Computed values

An Ag_Si center in low quartz (SiO2) (charge 0, spin 1/2, about C2 symmetry, nucleus: Ag with 4 O at 1.89 to 2.05 Å, part of the defect, 2.05 Å from the atom with the most spin) was studied in PBEsol on HSE06 geometries (remark: transition-metal guests' couplings missed their lab check; HSE06, which gave the structure, may spread the hole too far; the orbital term is left out, and may be large), where its axial component b of the ¹⁰⁷Ag hyperfine tensor (A_∥ = A_iso + 2b) equals 17.2 MHz.